First-principles data

r²SCAN on HSE06 geometries predicts that the (O_N + Fe_Ga) complex in wurtzite GaN (charge +1, spin 5/2, about Cs symmetry, nucleus: Ga with 4 N at 1.94 to 1.95 Å, 3.2 Å from the atom with the most spin) (remark: the isotropic part lacks core polarization; in a test radical the isotropic part was over 25% off the all-electron value) has an A_iso(⁶⁹Ga) of 6.73 MHz and a b(⁶⁹Ga) (axial hf term, A∥ = a + 2b) of 1.44 MHz.